Fe₅Ni₂ (space group I4/mmm) by r2SCAN → ρ_calc 8.17 g cm⁻³, formation energy with respect to competing phases 35 meV atom⁻¹, cohesive energy (E_coh) 4.70 eV/atom, D(EF) 0.64 per eV per atom